Simulation summary

Nb2Mn3Pd (space group No. 194) by r²SCAN → formation energy 0.06 eV per atom
Li2MgSnS4 (space group No. 7) by r²SCAN+rVV10 → formation energy -1.27 eV per atom
MgHg4S5 (space group P3m1) by HSE (remark: doubtful: it includes the strain energy of another functional's geometry) → formation energy -0.48 eV per atom
AsSI (space group P-1) by rVV10 → formation energy -0.41 eV per atom
Nb2CrRu (space group Fm-3m) by WC (remark: doubtful: it includes the strain energy of another functional's geometry) → formation energy -0.14 eV per atom
ZrTl2Ga (space group No. 139) by GGA-PBEsol → formation energy -0.11 eV per atom
Ti4MoSe8 (space group No. 12) by GGA-PBEsol → formation energy -1.04 eV per atom
Mg2MnCdSeTe3 (space group No. 6) by MACE-MPA-0 (machine-learned potential) (remark: not the ground state) → formation energy -0.67 eV per atom
Cu3NbS4 (space group No. 121) by r²SCAN → formation energy -0.67 eV per atom
Na3Ba3As2Bi (space group P-62m) by MACE-MPA-0+D3(BJ) (machine-learned potential) → formation energy -0.84 eV per atom
HfPdAg (space group No. 107) by WC → formation energy -0.51 eV per atom
CsClF2 (space group No. 166) by GGA-PBEsol → formation energy -1.76 eV per atom
ZrNi2Cu3 (space group No. 191) by PET-OMat-S (machine-learned potential) → formation energy -0.18 eV per atom
CuNb2Se6 (space group No. 12) by rev-vdW-DF2 → formation energy -0.61 eV per atom
Sr3PbHf2O9 (space group No. 164) by LDA (remark: doubtful: it includes the strain energy of another functional's geometry) → formation energy -3.10 eV per atom
Pd4Ni5 (space group No. 87) by GGA-PBEsol → formation energy 0.11 eV per atom